DFT results

According to ωB97M(2)//PBE0-D3(BJ), the gas-phase reaction CoCl2(NCMe) → CoCl2 + MeCN (NCMe: acetonitrile) (remark: this method missed its lab check) has a bond dissociation enthalpy at 298 K of 79.1 kJ/mol.
According to ωB97M(2)//PBE0-D3(BJ), the gas-phase reaction Ga(MeCp) → Ga + MeCp (remark: not checked against measurements) has a bond dissociation enthalpy at 298 K of 353.3 kJ/mol.
According to ωB97M-V//PBE0-D3(BJ), the gas-phase reaction Y(acnac)3 → Y(acnac)2 + acnac (acnac: 4-methylamino-3-penten-2-onato) (remark: not checked against measurements; the functionals disagree widely) has a bond dissociation enthalpy at 298 K of 519.2 kJ/mol, a Gibbs energy of reaction at 298 K and 1 bar of 454 kJ/mol, a Gibbs energy of reaction at 500 K and 1 bar of 408 kJ/mol and a Gibbs energy of reaction at 700 K and 1 bar of 363 kJ/mol.
According to PBE0-D3(BJ), the gas-phase reaction GaH2(NEtMe) → GaH(NEtMe) + H (remark: not checked against measurements) has a bond dissociation enthalpy at 298 K of 328.0 kJ/mol and a reaction entropy at 298 K and 1 bar of 111 J/(mol K).
According to r²SCAN-D4//PBE0-D3(BJ), the gas-phase reaction In(OiPr)3 → In(OiPr)2 + OiPr (remark: not checked against measurements) has a bond dissociation enthalpy at 298 K of 275.1 kJ/mol.
According to r²SCAN-D4//PBE0-D3(BJ), the gas-phase reaction Si(nBu)Cl3 → SiCl3 + nBu has a bond dissociation enthalpy at 298 K of 346.2 kJ/mol.
According to CCSD(T)//PBE0-D3(BJ), the gas-phase reaction MgI → Mg + I (remark: not checked against measurements) has a bond dissociation enthalpy at 298 K of 177.9 kJ/mol.
According to r²SCAN-D4//PBE0-D3(BJ), the gas-phase reaction Cu(acac)(PH3) → Cu(acac) + PH3 (acac: acetylacetonato) (remark: this method missed its lab check) has a bond dissociation enthalpy at 298 K of 161.8 kJ/mol.
At the ωB97M-V//PBE0-D3(BJ) level, the gas-phase reaction Ga(thd) → Ga + thd (thd: 2,2,6,6-tetramethyl-3,5-heptanedionato) (remark: not checked against measurements) shows a bond dissociation enthalpy at 298 K of 425.7 kJ/mol, a Gibbs energy of reaction at 298 K and 1 bar of 378 kJ/mol, a Gibbs energy of reaction at 500 K and 1 bar of 345 kJ/mol and a Gibbs energy of reaction at 700 K and 1 bar of 312 kJ/mol.
At the ωB97M-V//PBE0-D3(BJ) level, the gas-phase reaction CrO2(OEt)2 → CrO2(OEt) + OEt (remark: not checked against measurements; unsure, as CCSD(T) disagrees) shows a bond dissociation enthalpy at 298 K of 270.7 kJ/mol, a Gibbs energy of reaction at 298 K and 1 bar of 207 kJ/mol, a Gibbs energy of reaction at 500 K and 1 bar of 163 kJ/mol and a Gibbs energy of reaction at 700 K and 1 bar of 120 kJ/mol.
According to r²SCAN-D4//PBE0-D3(BJ), the gas-phase reaction SbH2(SMe) → SbH2 + SMe (remark: not checked against measurements) has a bond dissociation enthalpy at 298 K of 223.9 kJ/mol.
At the PBE0-D3(BJ) level, the gas-phase reaction Mo(CO)5(NCMe) → Mo(CO)4(NCMe) + CO (NCMe: acetonitrile) (remark: this method missed its lab check) shows a bond dissociation enthalpy at 298 K of 159.7 kJ/mol and a reaction entropy at 298 K and 1 bar of 169 J/(mol K).